[LAK with a full core hole on r2SCAN geometries] amorphous In-Ga-Zn-O (In:Ga:Zn = 2:1:3), O atom (neighbours Ga at 1.79 Å (which has 4 O), In at 2.15 Å (6 O), In at 2.16 Å (6 O); 3.67 Å from the defect) at an O vacancy (charge 0; the missing O was bonded to 1 In and 2 Zn; nearest metals In at 1.2 Å, Zn at 2.3 Å, Zn at 2.4 Å, In at 3.0 Å and Zn at 3.1 Å), spectrum broadened by 1 eV, photon energies calibrated using the experimental ZnO peak (remark: such values missed their lab check; a learned potential made the glass; includes a lasting rearrangement of the glass): O K-edge absorption onset at a cross section of 0.25 Mb = 531.86 eV, center of gravity of the O K-edge absorption from 528 to 548 eV = 538.15 eV, O K-edge XAS peak position (1st of 3 peaks) = 534.0 eV, photon energy of O K-edge absorption peak 2 of 3 = 537.4 eV, photon energy at the 3rd of 3 O K-edge absorption maxima = 539.2 eV
[r2SCAN with a full core hole] a-InZnO (In:Zn = 1:2), O atom (of a hydroxyl; neighbours Zn at 2.02 Å (which has 4 O), In at 2.16 Å (5 O), In at 2.34 Å (6 O); H at 1.010 Å; 1.01 Å from the defect) at interstitial H (charge +1; as a hydroxyl; nearest metals Zn at 2.4 Å, Zn at 2.6 Å, Zn at 2.6 Å, In at 2.7 Å and In at 2.8 Å), spectrum broadened by 1 eV, photon energies calibrated using the experimental ZnO peak (remark: such values missed their lab check; a learned potential made the glass): O K-edge absorption onset at a cross section of 0.25 Mb = 533.11 eV, center of gravity of the O K-edge absorption from 528 to 548 eV = 539.66 eV, O K-edge XAS peak position (1st of 2 peaks) = 535.3 eV, photon energy of O K-edge absorption peak 2 of 2 = 539.7 eV
[r2SCAN with a full core hole] a-InGaO (In:Ga = 1:2), O atom (neighbours Ga at 1.88 Å (which has 5 O), Ga at 2.01 Å (6 O), In at 2.17 Å (6 O), In at 2.34 Å (6 O); 2.69 Å from the defect) at an O vacancy (charge +2; the missing O was bonded to 1 In and 2 Ga; nearest metals Ga at 2.1 Å, In at 2.1 Å, Ga at 2.2 Å, Ga at 2.6 Å and Ga at 3.4 Å), spectrum broadened by 1 eV, photon energies calibrated using the experimental ZnO peak (remark: such values missed their lab check; a learned potential made the glass): O K-edge absorption onset at a cross section of 0.25 Mb = 532.23 eV, center of gravity of the O K-edge absorption from 528 to 548 eV = 538.75 eV, O K-edge XAS peak position (1st of 3 peaks) = 534.7 eV, photon energy of O K-edge absorption peak 2 of 3 = 538.9 eV, photon energy at the 3rd of 3 O K-edge absorption maxima = 541.6 eV
[r2SCAN with half a core hole] amorphous In-Ga-Zn-O (In:Ga:Zn = 2:1:2), O atom (neighbours Ga at 1.89 Å (which has 4 O), Zn at 1.97 Å (4 O), Zn at 2.01 Å (4 O), In at 2.25 Å (6 O); 3.89 Å from the defect) at an O vacancy (charge +2; the missing O was bonded to 1 In, 1 Ga and 1 Zn; nearest metals Zn at 2.7 Å, Zn at 2.7 Å, Ga at 2.8 Å, In at 3.1 Å and Ga at 3.6 Å), spectrum broadened by 1 eV, photon energies calibrated using the experimental ZnO peak (remark: such values missed their lab check; a learned potential made the glass; includes a lasting rearrangement of the glass): O K-edge absorption onset at a cross section of 0.25 Mb = 532.31 eV, center of gravity of the O K-edge absorption from 528 to 548 eV = 538.73 eV, O K-edge XAS peak position (1st of 2 peaks) = 536.3 eV, photon energy of O K-edge absorption peak 2 of 2 = 539.2 eV
[LAK with a full core hole on r2SCAN geometries] a-InGaO (In:Ga = 2:1), O atom (of a hydroxyl; neighbours Ga at 2.04 Å (which has 6 O), In at 2.32 Å (5 O), In at 2.39 Å (6 O); H at 0.971 Å; 0.97 Å from the defect) at interstitial H (charge +1; as a hydroxyl; nearest metals Ga at 2.4 Å, In at 2.6 Å, Ga at 2.9 Å, In at 2.9 Å and In at 3.1 Å), spectrum broadened by 1 eV, photon energies calibrated using the experimental ZnO peak (remark: such values missed their lab check; a learned potential made the glass): O K-edge absorption onset at a cross section of 0.25 Mb = 533.39 eV, center of gravity of the O K-edge absorption from 528 to 548 eV = 539.26 eV, O K-edge XAS peak position (1st of 3 peaks) = 535.1 eV, photon energy of O K-edge absorption peak 2 of 3 = 538.6 eV, photon energy at the 3rd of 3 O K-edge absorption maxima = 542.6 eV
[r2SCAN with a full core hole] a-InGaO (In:Ga = 3:1), O atom (of a hydroxyl; neighbours In at 2.25 Å (which has 6 O), In at 2.25 Å (6 O), In at 2.63 Å (6 O); H at 0.972 Å; 0.97 Å from the defect) at interstitial H (charge +1; as a hydroxyl; nearest metals Ga at 2.5 Å, In at 2.5 Å, In at 2.6 Å, In at 2.6 Å and In at 3.1 Å), spectrum broadened by 1 eV, photon energies calibrated using the experimental ZnO peak (remark: such values missed their lab check; a learned potential made the glass): O K-edge absorption onset at a cross section of 0.25 Mb = 533.52 eV, center of gravity of the O K-edge absorption from 528 to 548 eV = 538.85 eV, O K-edge XAS peak position (1st of 2 peaks) = 535.5 eV, photon energy of O K-edge absorption peak 2 of 2 = 538.0 eV
[LAK with a full core hole on r2SCAN geometries] a-InZnO (In:Zn = 2:1), O atom (neighbours Zn at 2.06 Å (which has 4 O), In at 2.17 Å (5 O), In at 2.18 Å (6 O), In at 2.18 Å (5 O); 3.25 Å from the defect) at an O vacancy (charge 0; the missing O was bonded to 3 In and 1 Zn; nearest metals In at 1.6 Å, Zn at 1.8 Å, In at 2.0 Å, In at 2.9 Å and In at 3.7 Å), spectrum broadened by 1 eV, photon energies calibrated using the experimental ZnO peak (remark: such values missed their lab check; a learned potential made the glass; includes a lasting rearrangement of the glass): O K-edge absorption onset at a cross section of 0.25 Mb = 531.47 eV, center of gravity of the O K-edge absorption from 528 to 548 eV = 538.14 eV, O K-edge XAS peak position (1st of 2 peaks) = 534.6 eV, photon energy of O K-edge absorption peak 2 of 2 = 538.1 eV
[r2SCAN with a full core hole] amorphous In-Ga-Zn oxide (In:Ga:Zn = 3:1:1), O atom (of a hydroxyl; neighbours Zn at 1.96 Å (which has 4 O), Zn at 2.06 Å (4 O), In at 2.22 Å (6 O); H at 0.984 Å; 0.98 Å from the defect) at interstitial H (charge +1; as a hydroxyl; nearest metals Zn at 2.4 Å, Zn at 2.4 Å, In at 2.7 Å, In at 2.9 Å and Ga at 3.0 Å), 1 eV broadening, energy scale calibrated to ZnO's measured peak (remark: such values missed their lab check; a learned potential made the glass): O K-edge absorption onset at a cross section of 0.25 Mb = 533.85 eV, center of gravity of the O K-edge absorption from 528 to 548 eV = 539.64 eV, O K-edge XAS peak position (1st of 3 peaks) = 536.2 eV, photon energy of O K-edge absorption peak 2 of 3 = 538.3 eV, photon energy at the 3rd of 3 O K-edge absorption maxima = 546.9 eV
[r2SCAN with a full core hole] amorphous Ga2O3, O atom (neighbours Ga at 1.80 Å (which has 4 O), Ga at 1.96 Å (5 O), Ga at 1.98 Å (5 O)), defect-free, quenched sample 7, rearranged to a lower form, 1 eV broadening, energy scale calibrated to ZnO's measured peak (remark: such values missed their lab check; a learned potential made the glass): O K-edge absorption onset at a cross section of 0.25 Mb = 532.93 eV, center of gravity of the O K-edge absorption from 528 to 548 eV = 538.82 eV, O K-edge XAS peak position (1st of 2 peaks) = 534.5 eV, photon energy of O K-edge absorption peak 2 of 2 = 542.6 eV
[LAK with a full core hole on r2SCAN geometries] a-InGaZnO4 cooled at a rate of 3 × 10¹² K/s, O atom (neighbours Zn at 2.00 Å (which has 5 O), Zn at 2.02 Å (5 O), Zn at 2.05 Å (4 O), In at 2.18 Å (5 O)), undefected host, quenched structure no. 5, broadening width 1 eV, energies corrected to reproduce the experimental peak in ZnO (remark: such values missed their lab check; a learned potential made the glass): O K-edge absorption onset at a cross section of 0.25 Mb = 531.57 eV, center of gravity of the O K-edge absorption from 528 to 548 eV = 538.48 eV, O K-edge XAS peak position (1st of 3 peaks) = 534.1 eV, photon energy of O K-edge absorption peak 2 of 3 = 538.1 eV, photon energy at the 3rd of 3 O K-edge absorption maxima = 545.3 eV
[LAK with a full core hole on r2SCAN geometries] a-InZnO (In:Zn = 1:3), O atom (neighbours Zn at 1.92 Å (which has 4 O), Zn at 1.94 Å (4 O), Zn at 1.96 Å (4 O), Zn at 2.25 Å (5 O)), quenched structure 5 without defects, reorganized into a lower-energy form, spectrum broadened by 1 eV, energy scale aligned using the measured ZnO peak (remark: such values missed their lab check; a learned potential made the glass): O K-edge absorption onset at a cross section of 0.25 Mb = 531.80 eV, center of gravity of the O K-edge absorption from 528 to 548 eV = 538.67 eV, O K-edge XAS peak position (1st of 3 peaks) = 534.4 eV, photon energy of O K-edge absorption peak 2 of 3 = 541.9 eV, photon energy at the 3rd of 3 O K-edge absorption maxima = 546.9 eV
[LAK with a full core hole on r2SCAN geometries] amorphous In-Ga-Zn oxide (In:Ga:Zn = 1:3:6), O atom (neighbours Ga at 1.89 Å (which has 4 O), Zn at 1.93 Å (4 O), In at 2.07 Å (6 O)), defect-free, quenched sample 5, 1 eV broadening, energy scale calibrated to ZnO's measured peak (remark: such values missed their lab check; a learned potential made the glass): O K-edge absorption onset at a cross section of 0.25 Mb = 531.97 eV, center of gravity of the O K-edge absorption from 528 to 548 eV = 538.61 eV, O K-edge XAS peak position (1st of 4 peaks) = 533.7 eV, photon energy of O K-edge absorption peak 2 of 4 = 535.7 eV, photon energy at the 3rd of 4 O K-edge absorption maxima = 538.1 eV, oxygen K-edge absorption peak energy (4th of 4 peaks) = 541.3 eV
[r2SCAN with a full core hole] a-GaZnO (Ga:Zn = 1:1), O atom (neighbours Ga at 1.83 Å (which has 4 O), Zn at 1.92 Å (3 O), Zn at 1.92 Å (4 O); 2.86 Å from the defect) at an O vacancy (charge 0; the missing O was bonded to 1 Ga and 2 Zn; nearest metals Ga at 1.5 Å, Zn at 1.6 Å, Zn at 1.7 Å, Zn at 3.5 Å and Zn at 3.6 Å), spectrum broadened by 1 eV, photon energies calibrated using the experimental ZnO peak (remark: such values missed their lab check; a learned potential made the glass): O K-edge absorption onset at a cross section of 0.25 Mb = 531.93 eV, center of gravity of the O K-edge absorption from 528 to 548 eV = 538.79 eV, O K-edge XAS peak position (1st of 4 peaks) = 533.2 eV, photon energy of O K-edge absorption peak 2 of 4 = 535.0 eV, photon energy at the 3rd of 4 O K-edge absorption maxima = 537.0 eV, oxygen K-edge absorption peak energy (4th of 4 peaks) = 543.5 eV
[LAK with a full core hole on r2SCAN geometries] amorphous Ga-Zn oxide (Ga:Zn = 5:1), O atom (of a hydroxyl; neighbours Ga at 1.90 Å (which has 4 O), Zn at 1.97 Å (4 O); H at 1.032 Å; 1.03 Å from the defect) at interstitial H (charge +1; as a hydroxyl; nearest metals Ga at 2.3 Å, Zn at 2.3 Å, Ga at 2.7 Å, Ga at 3.0 Å and Ga at 3.6 Å), 1 eV broadening, energy scale calibrated to ZnO's measured peak (remark: such values missed their lab check; a learned potential made the glass): O K-edge absorption onset at a cross section of 0.25 Mb = 533.38 eV, center of gravity of the O K-edge absorption from 528 to 548 eV = 539.70 eV, O K-edge XAS peak position (1st of 4 peaks) = 535.3 eV, photon energy of O K-edge absorption peak 2 of 4 = 537.9 eV, photon energy at the 3rd of 4 O K-edge absorption maxima = 540.4 eV, oxygen K-edge absorption peak energy (4th of 4 peaks) = 546.3 eV
[LAK with a full core hole on r2SCAN geometries] amorphous In-Zn oxide (In:Zn = 1:5), O atom (neighbours Zn at 1.88 Å (which has 4 O), Zn at 1.94 Å (5 O), Zn at 1.98 Å (4 O), Zn at 2.01 Å (4 O)), defect-free, quenched sample 4, 1 eV broadening, energy scale calibrated to ZnO's measured peak (remark: such values missed their lab check; a learned potential made the glass): O K-edge absorption onset at a cross section of 0.25 Mb = 531.96 eV, center of gravity of the O K-edge absorption from 528 to 548 eV = 538.83 eV, O K-edge XAS peak position (1st of 4 peaks) = 533.5 eV, photon energy of O K-edge absorption peak 2 of 4 = 537.3 eV, photon energy at the 3rd of 4 O K-edge absorption maxima = 540.2 eV, oxygen K-edge absorption peak energy (4th of 4 peaks) = 545.1 eV
[r2SCAN with half a core hole] a-GaZnO (Ga:Zn = 1:5), O atom (neighbours Zn at 1.95 Å (which has 4 O), Zn at 2.00 Å (4 O), Zn at 2.01 Å (4 O), Zn at 2.02 Å (4 O)), undefected host, quenched structure no. 3, broadening width 1 eV, energies corrected to reproduce the experimental peak in ZnO (remark: such values missed their lab check; a learned potential made the glass): O K-edge absorption onset at a cross section of 0.25 Mb = 531.89 eV, center of gravity of the O K-edge absorption from 528 to 548 eV = 538.97 eV, O K-edge XAS peak position (1st of 4 peaks) = 534.8 eV, photon energy of O K-edge absorption peak 2 of 4 = 537.0 eV, photon energy at the 3rd of 4 O K-edge absorption maxima = 542.6 eV, oxygen K-edge absorption peak energy (4th of 4 peaks) = 544.3 eV
[LAK with a full core hole on r2SCAN geometries] amorphous In-Ga-Zn-O (In:Ga:Zn = 1:2:1), mean spectrum of 8 random O atoms, undefected host, quenched structure no. 5, broadening width 1 eV, energies corrected to reproduce the experimental peak in ZnO (remark: such values missed their lab check; a learned potential made the glass): O K-edge absorption onset at a cross section of 0.25 Mb = 532.24 eV, center of gravity of the O K-edge absorption from 528 to 548 eV = 538.69 eV, energy position E_max of the only O K-edge XAS maximum = 534.5 eV
[r2SCAN with half a core hole] amorphous In-Ga-Zn-O (In:Ga:Zn = 1:4:1), O atom (neighbours Ga at 1.91 Å (which has 5 O), Ga at 1.97 Å (6 O), Ga at 2.02 Å (5 O), Zn at 2.17 Å (5 O)), undefected host, quenched structure no. 7, broadening width 1 eV, energies corrected to reproduce the experimental peak in ZnO (remark: such values missed their lab check; a learned potential made the glass): O K-edge absorption onset at a cross section of 0.25 Mb = 532.49 eV, center of gravity of the O K-edge absorption from 528 to 548 eV = 539.51 eV, O K-edge XAS peak position (1st of 2 peaks) = 535.4 eV, photon energy of O K-edge absorption peak 2 of 2 = 540.5 eV
[LAK with a full core hole on r2SCAN geometries] amorphous In-Ga-Zn-O (In:Ga:Zn = 2:1:1), O atom (neighbours Ga at 1.82 Å (which has 5 O), In at 2.15 Å (6 O), In at 2.30 Å (6 O), In at 2.53 Å (6 O)), undefected host, quenched structure no. 8, broadening width 1 eV, energies corrected to reproduce the experimental peak in ZnO (remark: such values missed their lab check; a learned potential made the glass): O K-edge absorption onset at a cross section of 0.25 Mb = 531.88 eV, center of gravity of the O K-edge absorption from 528 to 548 eV = 538.55 eV, O K-edge XAS peak position (1st of 3 peaks) = 533.5 eV, photon energy of O K-edge absorption peak 2 of 3 = 538.5 eV, photon energy at the 3rd of 3 O K-edge absorption maxima = 545.6 eV
[r2SCAN with half a core hole] amorphous In-Ga-Zn oxide (In:Ga:Zn = 4:1:1), O atom (neighbours In at 2.10 Å (which has 6 O), In at 2.13 Å (6 O), In at 2.18 Å (5 O), In at 2.39 Å (4 O); 3.07 Å from the defect) at an O vacancy (charge 0; the missing O was bonded to 4 In; nearest metals In at 1.9 Å, In at 2.2 Å, In at 2.3 Å, In at 2.7 Å and In at 3.9 Å), 1 eV broadening, energy scale calibrated to ZnO's measured peak (remark: such values missed their lab check; a learned potential made the glass): O K-edge absorption onset at a cross section of 0.25 Mb = 530.31 eV, center of gravity of the O K-edge absorption from 528 to 548 eV = 538.11 eV, energy position E_max of the only O K-edge XAS maximum = 538.7 eV
[r2SCAN with a full core hole] amorphous In-Ga-Zn-O (In:Ga:Zn = 10:1:1), mean spectrum of 8 random O atoms, undefected host, quenched structure no. 7, broadening width 1 eV, energies corrected to reproduce the experimental peak in ZnO (remark: such values missed their lab check; a learned potential made the glass): O K-edge absorption onset at a cross section of 0.25 Mb = 531.45 eV, center of gravity of the O K-edge absorption from 528 to 548 eV = 538.39 eV, O K-edge XAS peak position (1st of 2 peaks) = 533.3 eV, photon energy of O K-edge absorption peak 2 of 2 = 538.4 eV
[r2SCAN with half a core hole] amorphous In-Ga-Zn oxide (In:Ga:Zn = 3:2:1), O atom (neighbours In at 2.06 Å (which has 4 O), In at 2.21 Å (5 O), In at 2.21 Å (6 O), In at 2.37 Å (6 O); 2.76 Å from the defect) at an O vacancy (charge +2; the missing O was bonded to 4 In; nearest metals In at 2.2 Å, In at 2.4 Å, In at 2.5 Å, In at 2.5 Å and In at 3.0 Å), 1 eV broadening, energy scale calibrated to ZnO's measured peak (remark: such values missed their lab check; a learned potential made the glass): O K-edge absorption onset at a cross section of 0.25 Mb = 530.72 eV, center of gravity of the O K-edge absorption from 528 to 548 eV = 538.15 eV, O K-edge XAS peak position (1st of 3 peaks) = 533.6 eV, photon energy of O K-edge absorption peak 2 of 3 = 537.6 eV, photon energy at the 3rd of 3 O K-edge absorption maxima = 544.7 eV
[r2SCAN with half a core hole] amorphous In-Ga-Zn oxide (In:Ga:Zn = 5:1:3), O atom (neighbours Zn at 1.90 Å (which has 4 O), In at 2.07 Å (5 O), In at 2.11 Å (5 O); 2.89 Å from the defect) at an O vacancy (charge +2; the missing O was bonded to 3 In and 1 Zn; nearest metals Zn at 2.1 Å, In at 2.5 Å, In at 2.6 Å, In at 2.8 Å and Zn at 3.1 Å), 1 eV broadening, energy scale calibrated to ZnO's measured peak (remark: such values missed their lab check; a learned potential made the glass; includes a lasting rearrangement of the glass): O K-edge absorption onset at a cross section of 0.25 Mb = 530.81 eV, center of gravity of the O K-edge absorption from 528 to 548 eV = 538.70 eV, O K-edge XAS peak position (1st of 4 peaks) = 532.5 eV, photon energy of O K-edge absorption peak 2 of 4 = 535.0 eV, photon energy at the 3rd of 4 O K-edge absorption maxima = 539.0 eV, oxygen K-edge absorption peak energy (4th of 4 peaks) = 543.9 eV
[r2SCAN with a full core hole] a-GaZnO (Ga:Zn = 1:2), O atom (neighbours Ga at 1.85 Å (which has 4 O), Zn at 1.97 Å (3 O), Zn at 2.06 Å (3 O), Zn at 2.09 Å (5 O); 2.75 Å from the defect) at an O vacancy (charge 0; the missing O was bonded to 1 Ga and 2 Zn; nearest metals Ga at 1.5 Å, Zn at 1.6 Å, Zn at 2.0 Å, Ga at 3.1 Å and Zn at 3.6 Å), spectrum broadened by 1 eV, photon energies calibrated using the experimental ZnO peak (remark: such values missed their lab check; a learned potential made the glass): O K-edge absorption onset at a cross section of 0.25 Mb = 531.95 eV, center of gravity of the O K-edge absorption from 528 to 548 eV = 538.70 eV, O K-edge XAS peak position (1st of 2 peaks) = 536.6 eV, photon energy of O K-edge absorption peak 2 of 2 = 542.0 eV
[r2SCAN with a full core hole] amorphous In-Ga-Zn-O (In:Ga:Zn = 2:2:1), O atom (of a hydroxyl; neighbours Zn at 2.02 Å (which has 4 O), In at 2.12 Å (5 O); H at 0.978 Å; 0.98 Å from the defect) at interstitial H (charge +1; as a hydroxyl; nearest metals Zn at 2.4 Å, In at 2.4 Å, Zn at 2.6 Å, Ga at 2.7 Å and Zn at 2.9 Å), spectrum broadened by 1 eV, photon energies calibrated using the experimental ZnO peak (remark: such values missed their lab check; a learned potential made the glass): O K-edge absorption onset at a cross section of 0.25 Mb = 533.04 eV, center of gravity of the O K-edge absorption from 528 to 548 eV = 539.13 eV, O K-edge XAS peak position (1st of 2 peaks) = 537.2 eV, photon energy of O K-edge absorption peak 2 of 2 = 545.0 eV
[r2SCAN with a full core hole] a-InGaO (In:Ga = 1:5), O atom (of a hydroxyl; neighbours Ga at 2.10 Å (which has 6 O), In at 2.13 Å (6 O), In at 2.33 Å (5 O); H at 0.980 Å; 0.98 Å from the defect) at interstitial H (charge +1; as a hydroxyl; nearest metals Ga at 2.3 Å, In at 2.4 Å, Ga at 2.5 Å, In at 2.7 Å and Ga at 2.8 Å), spectrum broadened by 1 eV, photon energies calibrated using the experimental ZnO peak (remark: such values missed their lab check; a learned potential made the glass): O K-edge absorption onset at a cross section of 0.25 Mb = 533.40 eV, center of gravity of the O K-edge absorption from 528 to 548 eV = 539.52 eV, O K-edge XAS peak position (1st of 3 peaks) = 535.0 eV, photon energy of O K-edge absorption peak 2 of 3 = 537.5 eV, photon energy at the 3rd of 3 O K-edge absorption maxima = 540.0 eV
[r2SCAN with half a core hole] amorphous In-Ga-Zn-O (In:Ga:Zn = 2:3:1), O atom (neighbours Ga at 1.92 Å (which has 5 O), In at 2.13 Å (6 O), In at 2.19 Å (6 O), Zn at 2.36 Å (5 O)), quenched structure 5 without defects, reorganized into a lower-energy form, spectrum broadened by 1 eV, energy scale aligned using the measured ZnO peak (remark: such values missed their lab check; a learned potential made the glass): O K-edge absorption onset at a cross section of 0.25 Mb = 531.54 eV, center of gravity of the O K-edge absorption from 528 to 548 eV = 538.65 eV, O K-edge XAS peak position (1st of 4 peaks) = 533.9 eV, photon energy of O K-edge absorption peak 2 of 4 = 538.1 eV, photon energy at the 3rd of 4 O K-edge absorption maxima = 541.3 eV, oxygen K-edge absorption peak energy (4th of 4 peaks) = 545.5 eV
[LAK with a full core hole on r2SCAN geometries] amorphous In-Ga-Zn-O (In:Ga:Zn = 1:1:2), O atom (of a hydroxyl; neighbours Zn at 1.96 Å (which has 4 O), Zn at 2.00 Å (5 O), In at 2.29 Å (6 O); H at 1.020 Å; 1.02 Å from the defect) at interstitial H (charge +1; as a hydroxyl; nearest metals Zn at 2.4 Å, Zn at 2.4 Å, Zn at 2.5 Å, In at 2.7 Å and Zn at 2.8 Å), spectrum broadened by 1 eV, photon energies calibrated using the experimental ZnO peak (remark: such values missed their lab check; a learned potential made the glass; includes a lasting rearrangement of the glass): O K-edge absorption onset at a cross section of 0.25 Mb = 533.30 eV, center of gravity of the O K-edge absorption from 528 to 548 eV = 539.71 eV, O K-edge XAS peak position (1st of 2 peaks) = 535.3 eV, photon energy of O K-edge absorption peak 2 of 2 = 539.8 eV
[LAK with a full core hole on r2SCAN geometries] a-GaZnO (Ga:Zn = 2:1), O atom (neighbours Ga at 1.86 Å (which has 4 O), Zn at 1.99 Å (4 O), Zn at 2.00 Å (4 O), Zn at 2.09 Å (4 O)), undefected host, quenched structure no. 1, broadening width 1 eV, energies corrected to reproduce the experimental peak in ZnO (remark: such values missed their lab check; a learned potential made the glass): O K-edge absorption onset at a cross section of 0.25 Mb = 532.70 eV, center of gravity of the O K-edge absorption from 528 to 548 eV = 538.39 eV, O K-edge XAS peak position (1st of 3 peaks) = 534.9 eV, photon energy of O K-edge absorption peak 2 of 3 = 538.0 eV, photon energy at the 3rd of 3 O K-edge absorption maxima = 544.8 eV